Relaxed structures from a DFT study of Ti substituting for Al at the coincidence interface of Al3Sc(111) with N-terminated wurtzite AlN(000-1)

They can include metastable forms and reference structures, such as a clean host or a free molecule. Learned potentials proposed many of the starting structures, and made any amorphous part.

A periodic cell (Al132N52Sc27Ti), relaxed in r2SCAN with the first 42 atoms held:
212
Lattice="11.5584 0 0 -5.7792 10.0099 0 0.4357 -1.8215 26.6868" pbc="T T T"
Al 9.463 2.091 21.524
N 1.896 -0.734 21.646
N 5.02 0.044 21.645
N 8.093 0.797 21.587
N -0.288 1.554 21.588
N 5.932 3.157 21.632
N -2.54 3.924 21.591
N 0.586 4.606 21.641
N 3.678 5.422 21.628
N -1.651 6.96 21.646
N 4.521 8.515 21.634
N 2.839 2.342 21.706
N 6.767 6.238 21.708
N 1.432 7.695 21.701
Al 0.093 -0.245 22.242
Al 3.24 0.523 22.241
Al 6.345 1.363 22.238
Al 4.173 3.673 22.249
Al -1.172 5.153 22.244
Al 1.919 5.875 22.246
Al 4.947 6.727 22.242
Al -3.413 7.491 22.241
Al -0.34 8.261 22.237
Al 8.54 -0.987 22.253
Al 1.031 2.829 22.266
Al 7.252 4.425 22.26
Al 2.216 -0.417 24.783
Al 5.123 -0.433 24.786
Al 5.075 4.538 24.823
Al 2.209 4.629 24.821
Al -2.12 7.066 24.789
Al 3.72 7.064 24.816
Al 8.05 -0.421 24.884
Al 10.939 -0.405 24.853
Al 6.552 2.018 24.858
Al 0.74 2.106 24.886
Sc 3.612 2.074 24.883
Al 7.989 4.525 24.888
Al -0.712 4.599 24.859
Sc 6.587 7.032 24.88
Sc 0.801 7.121 24.885
Sc 9.444 2.069 24.973
Al 3.235 2.224 0.537
Al 4.674 4.719 0.521
Al 1.773 4.757 0.54
Al 0.328 7.244 0.525
Al 6.107 7.214 0.539
Al -3.988 9.748 0.534
Al -1.115 9.738 0.537
Al 1.812 9.738 0.542
Al 4.691 9.745 0.522
Sc 6.129 2.198 0.577
Al 9.03 2.223 0.578
Sc 0.365 2.257 0.577
Al 7.548 4.718 0.577
Al -1.111 4.755 0.58
Sc -2.582 7.246 0.582
Sc 3.231 7.237 0.576
Al 0.345 0.573 2.922
Sc 3.23 0.569 2.912
Al 6.124 0.564 2.924
Sc 9.018 0.562 2.922
Al -1.101 3.078 2.949
Al 1.788 3.079 2.915
Al 4.677 3.062 2.919
Al 7.568 3.067 2.948
Sc 0.341 5.587 2.92
Al 3.227 5.575 2.921
Sc 6.109 5.569 2.916
Al -3.999 8.073 2.92
Al -1.114 8.078 2.93
Al 1.79 8.077 2.925
Al 4.674 8.071 2.921
Al -2.556 5.574 2.952
Al 1.782 1.411 5.271
Al 4.679 1.409 5.287
Al 7.576 1.4 5.304
Al 10.446 1.403 5.307
Al 0.341 3.933 5.297
Sc 3.229 3.913 5.268
Al 6.122 3.911 5.304
Al -1.107 6.412 5.31
Al 1.789 6.417 5.298
Al 4.671 6.411 5.296
Al 7.552 6.406 5.304
Al -2.552 8.908 5.286
Sc 0.345 8.914 5.283
Al 3.232 8.909 5.297
Sc 6.115 8.909 5.273
Sc 9.011 3.908 5.363
Al 1.813 -0.206 7.646
Sc 0.362 2.293 7.607
Al 4.62 -0.258 7.66
Al 7.541 -0.275 7.683
Al 10.452 -0.229 7.655
Al 3.259 2.205 7.657
Sc 6.169 2.217 7.656
Al 1.833 4.731 7.673
Al 4.703 4.73 7.651
Al 7.557 4.739 7.724
Sc -2.607 7.225 7.68
Al 0.305 7.242 7.657
Sc 3.226 7.246 7.687
Al 6.11 7.292 7.676
Al 9.056 2.289 7.825
Al -1.126 4.711 7.802
Al 0.432 0.708 9.865
Al 4.71 2.943 9.883
Al -1.299 8.142 9.93
Al 5.921 0.414 10.034
Al 1.97 3.029 10.017
Al 1.719 8.059 10.027
Al 4.667 8.149 10.039
Al -4.069 8.38 10.026
Sc 8.893 0.526 10.116
Al 3.321 5.529 10.054
Sc 0.429 5.568 10.069
Sc 6.171 5.693 10.068
Al 7.689 3.088 10.157
Al -2.525 5.493 10.182
Ti -0.982 3.064 10.368
Sc 3.273 0.556 11.994
Sc 0.041 -0.493 12.274
Sc 3.871 3.808 12.317
Al -3.164 7.346 12.286
Sc 0.017 8.411 12.296
Al 6.273 1.618 12.367
Al 9.461 2.025 12.442
Al 0.842 2.691 12.361
Al 6.951 4.394 12.401
Al -1.054 5.029 12.385
Al 1.949 6.212 12.431
Al 4.777 6.629 12.429
Al 2.983 8.859 12.454
N 3.243 0.531 14.17
N -3.415 7.445 14.233
N 6.361 1.316 14.317
N 0.978 2.844 14.306
N 7.247 4.401 14.297
N -1.202 5.135 14.301
N 0.127 -0.238 14.366
N 9.434 2.068 14.35
N 4.092 3.634 14.385
N 1.897 5.928 14.378
N 5.019 6.692 14.377
N -0.301 8.255 14.36
N 2.795 9.018 14.413
Al 1.936 -0.751 14.792
Al 5.001 0.045 14.819
Al 2.772 2.305 14.803
Al 5.882 3.116 14.835
Al 6.802 6.202 14.832
Al -1.63 6.957 14.812
Al 8.113 0.791 14.885
Al -0.336 1.55 14.876
Al -2.546 3.872 14.856
Al 0.579 4.639 14.858
Al 3.67 5.429 14.902
Al 1.465 7.727 14.892
Al 4.571 8.485 14.888
N 1.927 -0.753 16.714
N 5.001 0.044 16.733
N 2.783 2.314 16.72
N 5.907 3.122 16.744
N 6.804 6.199 16.738
N -1.655 6.953 16.729
N 8.124 0.809 16.811
N -0.333 1.57 16.795
N -2.544 3.874 16.781
N 0.571 4.639 16.759
N 3.676 5.423 16.797
N 1.45 7.723 16.785
N 4.57 8.49 16.786
Al 8.566 -1.015 17.296
Al 0.142 -0.252 17.264
Al 3.232 0.539 17.291
Al 6.324 1.327 17.281
Al 9.455 2.085 17.34
Al 1.032 2.85 17.286
Al 4.115 3.611 17.271
Al 7.223 4.412 17.285
Al -1.197 5.174 17.282
Al 1.896 5.931 17.311
Al 5.023 6.698 17.304
Al -3.422 7.468 17.288
Al -0.328 8.25 17.275
N 8.547 -1.026 19.197
N 0.141 -0.255 19.171
N 3.229 0.544 19.198
N 6.314 1.327 19.18
N 1.057 2.85 19.186
N 4.127 3.618 19.186
N 7.219 4.434 19.186
N -1.188 5.187 19.18
N 1.895 5.925 19.21
N 5.015 6.706 19.206
N -3.429 7.472 19.197
N -0.326 8.253 19.192
N 9.461 2.09 19.331
Al 1.91 -0.748 19.745
Al 5.001 0.033 19.742
Al 8.043 0.735 19.681
Al -0.214 1.534 19.682
Al 5.903 3.133 19.738
Al -2.566 3.992 19.687
Al 0.582 4.635 19.748
Al 3.68 5.416 19.731
Al -1.648 6.974 19.743
Al 4.554 8.497 19.737
Al 2.826 2.341 19.772
Al 6.776 6.222 19.775
Al 1.437 7.703 19.765

A periodic cell (Al132N52Sc27Ti), relaxed in r2SCAN with the first 42 atoms held:
212
Lattice="11.5584 0 0 -5.7792 10.0099 0 0.4357 -1.8215 26.6868" pbc="T T T"
Al 9.463 2.091 21.524
N 1.896 -0.734 21.646
N 5.02 0.044 21.645
N 8.093 0.797 21.587
N -0.288 1.554 21.588
N 5.932 3.157 21.632
N -2.54 3.924 21.591
N 0.586 4.606 21.641
N 3.678 5.422 21.628
N -1.651 6.96 21.646
N 4.521 8.515 21.634
N 2.839 2.342 21.706
N 6.767 6.238 21.708
N 1.432 7.695 21.701
Al 0.093 -0.245 22.242
Al 3.24 0.523 22.241
Al 6.345 1.363 22.238
Al 4.173 3.673 22.249
Al -1.172 5.153 22.244
Al 1.919 5.875 22.246
Al 4.947 6.727 22.242
Al -3.413 7.491 22.241
Al -0.34 8.261 22.237
Al 8.54 -0.987 22.253
Al 1.031 2.829 22.266
Al 7.252 4.425 22.26
Al 2.216 -0.417 24.783
Al 5.123 -0.433 24.786
Al 5.075 4.538 24.823
Al 2.209 4.629 24.821
Al -2.12 7.066 24.789
Al 3.72 7.064 24.816
Al 8.05 -0.421 24.884
Al 10.939 -0.405 24.853
Al 6.552 2.018 24.858
Al 0.74 2.106 24.886
Sc 3.612 2.074 24.883
Al 7.989 4.525 24.888
Al -0.712 4.599 24.859
Sc 6.587 7.032 24.88
Sc 0.801 7.121 24.885
Sc 9.444 2.069 24.973
Al 3.229 2.212 0.538
Al 1.766 4.745 0.543
Al 4.667 4.708 0.525
Al 0.322 7.233 0.524
Al 6.1 7.205 0.54
Al -3.995 9.736 0.536
Al -1.123 9.728 0.534
Al 1.806 9.727 0.538
Al 4.683 9.735 0.52
Sc 0.36 2.245 0.578
Sc 6.122 2.186 0.579
Al 9.025 2.212 0.576
Al -1.116 4.743 0.581
Al 7.542 4.706 0.579
Sc -2.588 7.233 0.579
Sc 3.224 7.226 0.577
Sc 3.218 0.548 2.912
Al 6.113 0.545 2.92
Sc 9.006 0.54 2.916
Al 0.335 0.554 2.92
Al 4.667 3.041 2.929
Al -1.114 3.055 2.949
Al 1.775 3.056 2.924
Sc 6.096 5.547 2.92
Al -2.569 5.551 2.949
Sc 0.329 5.563 2.922
Al 3.215 5.555 2.925
Al -4.014 8.053 2.915
Al -1.122 8.056 2.922
Al 1.778 8.056 2.922
Al 4.664 8.052 2.92
Al 7.556 3.044 2.95
Al 1.764 1.381 5.288
Al 4.666 1.379 5.287
Al 7.559 1.371 5.303
Al 10.435 1.379 5.306
Al 0.323 3.894 5.304
Sc 3.21 3.884 5.282
Al 6.104 3.879 5.311
Al -1.113 6.378 5.305
Al 1.772 6.387 5.298
Al 4.652 6.385 5.297
Al 7.528 6.373 5.297
Al -2.568 8.883 5.271
Sc 0.332 8.885 5.272
Al 3.217 8.885 5.297
Sc 6.1 8.883 5.27
Sc 8.993 3.884 5.364
Al 4.595 -0.295 7.643
Sc -2.623 7.21 7.605
Al 7.513 -0.324 7.675
Al 10.435 -0.259 7.652
Al 1.785 -0.245 7.661
Al 3.235 2.162 7.659
Sc 6.149 2.171 7.678
Al 8.998 2.207 7.724
Sc 0.317 2.266 7.66
Al 1.79 4.699 7.682
Al 4.678 4.684 7.658
Al 0.297 7.198 7.652
Sc 3.214 7.211 7.687
Al 6.089 7.263 7.673
Al -1.189 4.728 7.826
Al 7.585 4.711 7.801
Al 0.416 0.639 9.894
Al 4.699 2.846 9.926
Al -1.291 8.065 9.861
Al 5.878 0.332 10.026
Al 2.005 2.953 10.037
Al 3.263 5.499 10.028
Al 1.716 8.008 10.034
Al -4.067 8.233 10.014
Sc 8.862 0.528 10.07
Sc 0.419 5.473 10.112
Sc 6.066 5.629 10.069
Al 4.655 8.155 10.056
Al -1.2 3.146 10.171
Al 7.604 3.104 10.177
Ti -2.619 5.657 10.36
Sc 3.213 0.58 11.991
Sc 0.093 -0.531 12.329
Al 6.345 1.612 12.3
Sc 3.818 3.845 12.297
Al -3.216 7.412 12.348
Sc -0.043 8.323 12.259
Al 9.598 1.833 12.412
Al 0.785 2.624 12.365
Al 7.278 4.602 12.381
Al -1.167 5.2 12.434
Al 1.945 6.202 12.441
Al 4.75 6.626 12.431
Al 2.974 8.87 12.441
N 3.247 0.561 14.169
N 6.375 1.354 14.257
N 9.455 2.092 14.31
N 1.005 2.861 14.311
N 7.262 4.426 14.297
N -1.185 5.154 14.341
N -3.413 7.462 14.286
N -0.309 8.265 14.342
N 8.576 -0.97 14.399
N 0.134 -0.245 14.408
N 4.106 3.648 14.362
N 1.903 5.946 14.39
N 5.02 6.71 14.379
Al 1.949 -0.733 14.809
Al 5.012 0.069 14.79
Al 2.789 2.328 14.814
Al 5.898 3.149 14.812
Al -1.63 6.974 14.85
Al 8.122 0.819 14.863
Al -0.314 1.562 14.861
Al -2.534 3.884 14.856
Al 0.593 4.65 14.859
Al 3.677 5.44 14.899
Al 6.798 6.216 14.854
Al 1.464 7.746 14.881
Al 4.566 8.494 14.903
N 1.939 -0.737 16.728
N 5.015 0.06 16.713
N 2.795 2.328 16.726
N 5.914 3.133 16.729
N 8.13 0.827 16.791
N -0.329 1.584 16.79
N -2.537 3.88 16.781
N 0.581 4.648 16.764
N 3.683 5.43 16.795
N 6.804 6.21 16.752
N -1.647 6.968 16.75
N 1.453 7.739 16.777
N 4.567 8.498 16.795
Al 8.565 -1.001 17.293
Al 0.146 -0.238 17.258
Al 3.245 0.552 17.291
Al 6.331 1.342 17.274
Al 9.463 2.095 17.34
Al 1.039 2.86 17.285
Al 4.126 3.623 17.273
Al 7.229 4.419 17.284
Al -1.187 5.18 17.282
Al 1.901 5.943 17.305
Al 5.023 6.707 17.311
Al -3.42 7.481 17.296
Al -0.319 8.268 17.277
N 8.547 -1.016 19.194
N 0.143 -0.248 19.169
N 3.238 0.551 19.198
N 6.318 1.334 19.174
N 1.061 2.854 19.187
N 4.134 3.624 19.186
N 7.223 4.438 19.185
N -1.185 5.191 19.181
N 1.898 5.934 19.207
N 5.016 6.712 19.21
N -3.427 7.478 19.203
N -0.321 8.262 19.193
N 9.464 2.094 19.33
Al 1.912 -0.741 19.743
Al 5.006 0.04 19.744
Al 8.044 0.741 19.683
Al -0.21 1.539 19.682
Al 5.906 3.139 19.74
Al -2.562 3.996 19.688
Al 0.586 4.64 19.746
Al 3.681 5.422 19.732
Al -1.645 6.98 19.742
Al 4.556 8.505 19.736
Al 2.831 2.346 19.771
Al 6.778 6.227 19.775
Al 1.44 7.71 19.765

A periodic cell (Al132N52Sc27Ti), relaxed in r2SCAN with the first 42 atoms held:
212
Lattice="11.5584 0 0 -5.7792 10.0099 0 0.4357 -1.8215 26.6868" pbc="T T T"
Al 9.463 2.091 21.524
N 1.896 -0.734 21.646
N 5.02 0.044 21.645
N 8.093 0.797 21.587
N -0.288 1.554 21.588
N 5.932 3.157 21.632
N -2.54 3.924 21.591
N 0.586 4.606 21.641
N 3.678 5.422 21.628
N -1.651 6.96 21.646
N 4.521 8.515 21.634
N 2.839 2.342 21.706
N 6.767 6.238 21.708
N 1.432 7.695 21.701
Al 0.093 -0.245 22.242
Al 3.24 0.523 22.241
Al 6.345 1.363 22.238
Al 4.173 3.673 22.249
Al -1.172 5.153 22.244
Al 1.919 5.875 22.246
Al 4.947 6.727 22.242
Al -3.413 7.491 22.241
Al -0.34 8.261 22.237
Al 8.54 -0.987 22.253
Al 1.031 2.829 22.266
Al 7.252 4.425 22.26
Al 2.216 -0.417 24.783
Al 5.123 -0.433 24.786
Al 5.075 4.538 24.823
Al 2.209 4.629 24.821
Al -2.12 7.066 24.789
Al 3.72 7.064 24.816
Al 8.05 -0.421 24.884
Al 10.939 -0.405 24.853
Al 6.552 2.018 24.858
Al 0.74 2.106 24.886
Sc 3.612 2.074 24.883
Al 7.989 4.525 24.888
Al -0.712 4.599 24.859
Sc 6.587 7.032 24.88
Sc 0.801 7.121 24.885
Sc 9.444 2.069 24.973
Al 3.242 2.211 0.535
Al 1.778 4.745 0.54
Al 4.68 4.708 0.523
Al 0.334 7.232 0.521
Al 6.114 7.204 0.543
Al -3.982 9.736 0.537
Al -1.108 9.728 0.536
Al 1.819 9.726 0.539
Al 4.696 9.734 0.524
Sc 0.373 2.244 0.581
Sc 6.137 2.188 0.575
Al 9.038 2.212 0.578
Al -1.103 4.744 0.578
Al 7.554 4.708 0.579
Sc -2.576 7.234 0.58
Sc 3.238 7.226 0.576
Sc 3.242 0.548 2.912
Al 6.137 0.542 2.915
Sc 9.032 0.54 2.92
Al 0.359 0.555 2.93
Al 4.69 3.044 2.922
Al 7.582 3.044 2.948
Al 1.798 3.056 2.919
Sc 6.122 5.548 2.922
Al -2.542 5.551 2.95
Sc 0.355 5.564 2.916
Al 3.239 5.556 2.923
Al -3.988 8.053 2.925
Al -1.1 8.057 2.92
Al 1.801 8.057 2.92
Al 4.687 8.05 2.924
Al -1.088 3.055 2.952
Al 1.796 1.384 5.287
Al 4.696 1.378 5.271
Al 7.601 1.366 5.296
Al 10.472 1.379 5.313
Al 0.357 3.894 5.304
Sc 3.244 3.887 5.272
Al 6.138 3.89 5.305
Al -1.087 6.38 5.304
Al 1.8 6.386 5.298
Al 4.685 6.385 5.297
Al 7.57 6.375 5.304
Al -2.534 8.882 5.288
Sc 0.361 8.884 5.269
Al 3.249 8.879 5.297
Sc 6.134 8.881 5.284
Sc 9.023 3.879 5.364
Al 3.28 2.159 7.643
Sc 6.171 2.164 7.604
Al 0.332 7.197 7.649
Al 4.644 -0.301 7.658
Al 7.546 -0.33 7.673
Al 10.485 -0.26 7.66
Al 1.833 -0.246 7.663
Sc 0.368 2.27 7.681
Al -1.088 4.719 7.726
Al 1.847 4.697 7.676
Al 4.72 4.699 7.652
Sc -2.578 7.182 7.658
Sc 3.249 7.217 7.687
Al 6.137 7.241 7.683
Al 9.008 2.243 7.803
Al 7.602 4.645 7.827
Al 0.503 0.674 9.929
Al 4.763 2.89 9.858
Al -1.222 8.082 9.887
Al 6.001 0.404 10.015
Al 2.098 2.954 10.03
Al 3.31 5.521 10.037
Al 4.708 8.118 10.032
Al -4.022 8.299 10.033
Sc 8.968 0.466 10.07
Sc 0.434 5.442 10.068
Sc 6.151 5.665 10.112
Al 1.713 7.992 10.051
Al -1.172 3.063 10.185
Al -2.584 5.429 10.164
Ti 7.514 2.938 10.363
Sc 3.221 0.516 11.992
Sc 0.082 -0.584 12.309
Al 0.756 2.682 12.3
Sc 3.926 3.837 12.26
Al -3.127 7.398 12.35
Sc -0.041 8.383 12.315
Al 6.306 1.534 12.363
Al 9.269 2.007 12.39
Al 7.186 4.424 12.434
Al -1.071 5.405 12.402
Al 1.938 6.187 12.43
Al 4.762 6.627 12.442
Al 2.986 8.849 12.443
N 3.219 0.551 14.169
N 6.36 1.35 14.31
N 9.425 2.093 14.309
N 0.966 2.855 14.253
N 4.102 3.636 14.344
N 7.236 4.432 14.34
N -1.216 5.16 14.301
N -3.442 7.475 14.289
N 8.561 -0.977 14.4
N 0.114 -0.24 14.384
N 1.882 5.937 14.377
N 5 6.706 14.391
N -0.307 8.274 14.383
Al 1.92 -0.73 14.82
Al 4.99 0.072 14.805
Al -0.35 1.56 14.837
Al 2.763 2.326 14.786
Al 0.564 4.644 14.838
Al -1.652 6.986 14.835
Al 8.111 0.809 14.884
Al 5.883 3.141 14.851
Al -2.551 3.889 14.856
Al 3.66 5.429 14.888
Al 6.781 6.224 14.855
Al 1.458 7.738 14.895
Al 4.553 8.494 14.9
N 1.92 -0.733 16.733
N 4.995 0.062 16.726
N 2.774 2.332 16.706
N 0.561 4.644 16.745
N -1.662 6.965 16.744
N 8.12 0.822 16.805
N -0.343 1.585 16.773
N 5.897 3.133 16.751
N -2.546 3.884 16.781
N 3.667 5.425 16.787
N 6.79 6.214 16.758
N 1.446 7.732 16.786
N 4.557 8.501 16.794
Al 8.557 -1.005 17.301
Al 0.13 -0.235 17.26
Al 3.227 0.557 17.29
Al 6.318 1.337 17.282
Al 9.454 2.097 17.339
Al 1.021 2.858 17.278
Al 4.105 3.621 17.276
Al 7.219 4.425 17.285
Al -1.201 5.182 17.283
Al 1.888 5.936 17.303
Al 5.01 6.705 17.306
Al -3.432 7.482 17.296
Al -0.333 8.265 17.272
N 8.541 -1.018 19.199
N 0.134 -0.246 19.169
N 3.228 0.554 19.198
N 6.312 1.333 19.179
N 1.052 2.854 19.181
N 4.122 3.623 19.188
N 7.217 4.439 19.187
N -1.19 5.192 19.18
N 1.89 5.929 19.205
N 5.006 6.711 19.208
N -3.434 7.479 19.203
N -0.329 8.261 19.191
N 9.459 2.094 19.33
Al 1.906 -0.74 19.743
Al 4.998 0.039 19.742
Al 8.04 0.74 19.683
Al -0.216 1.54 19.683
Al 5.9 3.139 19.738
Al -2.568 3.997 19.688
Al 0.579 4.639 19.747
Al 3.674 5.421 19.733
Al -1.651 6.98 19.742
Al 4.55 8.503 19.737
Al 2.822 2.347 19.774
Al 6.771 6.228 19.773
Al 1.433 7.708 19.764

A periodic cell (Al132N52Sc27Ti), relaxed in r2SCAN with the first 42 atoms held:
212
Lattice="11.5584 0 0 -5.7792 10.0099 0 0.4357 -1.8215 26.6868" pbc="T T T"
Al 9.463 2.091 21.524
N 1.896 -0.734 21.646
N 5.02 0.044 21.645
N 8.093 0.797 21.587
N -0.288 1.554 21.588
N 5.932 3.157 21.632
N -2.54 3.924 21.591
N 0.586 4.606 21.641
N 3.678 5.422 21.628
N -1.651 6.96 21.646
N 4.521 8.515 21.634
N 2.839 2.342 21.706
N 6.767 6.238 21.708
N 1.432 7.695 21.701
Al 0.093 -0.245 22.242
Al 3.24 0.523 22.241
Al 6.345 1.363 22.238
Al 4.173 3.673 22.249
Al -1.172 5.153 22.244
Al 1.919 5.875 22.246
Al 4.947 6.727 22.242
Al -3.413 7.491 22.241
Al -0.34 8.261 22.237
Al 8.54 -0.987 22.253
Al 1.031 2.829 22.266
Al 7.252 4.425 22.26
Al 2.216 -0.417 24.783
Al 5.123 -0.433 24.786
Al 5.075 4.538 24.823
Al 2.209 4.629 24.821
Al -2.12 7.066 24.789
Al 3.72 7.064 24.816
Al 8.05 -0.421 24.884
Al 10.939 -0.405 24.853
Al 6.552 2.018 24.858
Al 0.74 2.106 24.886
Sc 3.612 2.074 24.883
Al 7.989 4.525 24.888
Al -0.712 4.599 24.859
Sc 6.587 7.032 24.88
Sc 0.801 7.121 24.885
Sc 9.444 2.069 24.973
Al 3.223 2.216 0.539
Al 4.662 4.712 0.524
Al 1.76 4.75 0.543
Al 0.315 7.238 0.526
Al 6.094 7.209 0.541
Al -4.001 9.741 0.539
Al -1.128 9.731 0.538
Al 1.798 9.73 0.543
Al 4.678 9.738 0.523
Sc 0.353 2.249 0.58
Sc 6.116 2.19 0.579
Al 9.017 2.216 0.578
Al -1.122 4.749 0.581
Al 7.535 4.712 0.577
Sc -2.594 7.239 0.581
Sc 3.218 7.231 0.581
Al 6.099 0.548 2.925
Sc 8.995 0.548 2.924
Al 0.323 0.56 2.925
Sc 3.206 0.555 2.919
Al 4.654 3.049 2.926
Al -1.124 3.064 2.946
Al 1.765 3.066 2.922
Al 7.543 3.052 2.945
Al -2.579 5.561 2.948
Sc 0.318 5.574 2.924
Al 3.203 5.566 2.93
Sc 6.086 5.557 2.921
Al -4.025 8.062 2.923
Al -1.133 8.067 2.93
Al 1.765 8.065 2.932
Al 4.651 8.059 2.928
Al 1.747 1.395 5.288
Al 4.646 1.391 5.286
Al 7.539 1.375 5.3
Al 10.417 1.383 5.309
Al 0.312 3.907 5.299
Sc 3.194 3.897 5.278
Al 6.082 3.893 5.296
Sc 8.976 3.893 5.34
Al -1.132 6.395 5.311
Al 1.749 6.398 5.312
Al 4.637 6.395 5.304
Al 7.518 6.393 5.304
Al -2.588 8.89 5.297
Sc 0.305 8.894 5.298
Al 3.197 8.892 5.308
Sc 6.083 8.895 5.281
Al 3.213 2.18 7.644
Sc 6.124 2.193 7.646
Sc -2.63 7.198 7.647
Al 4.569 -0.28 7.69
Al 7.499 -0.303 7.691
Al 10.419 -0.253 7.663
Al 1.763 -0.238 7.673
Al 8.975 2.217 7.713
Sc 0.298 2.276 7.655
Al -1.139 4.733 7.724
Al 1.775 4.714 7.694
Al 4.657 4.706 7.661
Al 7.52 4.715 7.712
Al 0.271 7.223 7.693
Sc 3.192 7.223 7.702
Al 6.082 7.274 7.689
Al 0.394 0.675 9.915
Al 4.667 2.863 9.893
Al 5.921 0.377 10.015
Al 1.986 2.971 10.023
Al 3.273 5.503 10.036
Al -1.354 8.132 9.991
Al -4.129 8.309 10.014
Sc 8.875 0.54 10.092
Al 7.513 3.025 10.146
Al -1.162 3.051 10.102
Al -2.623 5.459 10.108
Sc 0.329 5.503 10.133
Sc 6.118 5.618 10.07
Al 1.693 8.013 10.057
Al 4.623 8.144 10.063
Sc 3.249 0.533 11.969
Ti -3.032 7.302 12.249
Sc 0.148 -0.633 12.307
Al 6.394 1.546 12.336
Al 0.749 2.763 12.341
Sc 3.83 3.829 12.288
Sc 0.004 8.399 12.322
Al 9.356 2.195 12.434
Al 7.466 4.504 12.417
Al 1.967 6.193 12.434
Al 4.779 6.6 12.42
Al 2.993 8.869 12.435
Al -1.289 4.979 12.463
N 3.261 0.56 14.161
N -3.383 7.461 14.214
N 6.389 1.35 14.283
N 0.996 2.851 14.283
N 7.248 4.409 14.348
N 0.146 -0.246 14.372
N 9.462 2.067 14.363
N 4.113 3.638 14.352
N -1.175 5.136 14.39
N 1.906 5.939 14.38
N 5.028 6.704 14.365
N -0.269 8.277 14.38
N 2.816 9.026 14.39
Al 1.964 -0.733 14.786
Al 5.02 0.073 14.807
Al 2.79 2.32 14.802
Al 5.9 3.143 14.836
Al 6.809 6.207 14.82
Al -1.589 6.962 14.827
Al 8.14 0.8 14.878
Al -0.319 1.548 14.858
Al -2.534 3.868 14.876
Al 0.596 4.645 14.865
Al 3.685 5.433 14.889
Al 1.491 7.737 14.898
Al 4.583 8.491 14.894
N 1.946 -0.742 16.709
N 5.017 0.06 16.724
N 2.795 2.325 16.716
N 5.911 3.126 16.746
N 6.815 6.215 16.733
N -1.643 6.968 16.738
N 8.133 0.811 16.805
N -0.316 1.575 16.789
N -2.534 3.872 16.805
N 0.595 4.64 16.769
N 3.692 5.426 16.787
N 1.468 7.73 16.787
N 4.579 8.496 16.787
Al 8.577 -1.008 17.302
Al 0.156 -0.244 17.258
Al 3.247 0.549 17.288
Al 6.336 1.336 17.284
Al 9.47 2.086 17.338
Al 1.043 2.853 17.289
Al 4.126 3.618 17.275
Al 7.233 4.42 17.277
Al -1.183 5.176 17.273
Al 1.912 5.934 17.311
Al 5.035 6.704 17.302
Al -3.411 7.478 17.287
Al -0.314 8.263 17.271
N 8.555 -1.021 19.199
N 0.149 -0.252 19.168
N 3.238 0.549 19.196
N 6.321 1.331 19.181
N 1.064 2.85 19.19
N 4.132 3.622 19.188
N 7.223 4.44 19.184
N -1.18 5.191 19.178
N 1.904 5.93 19.211
N 5.02 6.709 19.205
N -3.423 7.477 19.198
N -0.317 8.26 19.19
N 9.468 2.089 19.333
Al 1.916 -0.744 19.744
Al 5.008 0.037 19.742
Al 8.049 0.738 19.682
Al -0.209 1.536 19.682
Al 5.909 3.139 19.737
Al -2.56 3.995 19.68
Al 0.587 4.638 19.745
Al 3.685 5.42 19.733
Al -1.641 6.978 19.739
Al 4.562 8.5 19.736
Al 2.831 2.344 19.773
Al 6.782 6.226 19.773
Al 1.443 7.707 19.765
